Compound	System	Theory	Bader charge of the Ca atom [e]	Total Bader charge of the ligands [e]	Outward displacement of the Ca atom [Å]	Length of the Ca atom's shortest bond to the surface [Å]	Number of the Ca atom's remaining bonds to the surface
CaF2 (111) surface	top Ca atom (originally bonded to 7 F) carrying 2 HCOO (the surface has 2 F fewer), surface area of 1.52 nm² per cell	r2SCAN+rVV10	1.68	-1.68	0.06	2.29	5